{"compound": "HgCd2SSe2", "space_group": "P1", "method": "SG4", "V/N [Å³ per atom]": 27}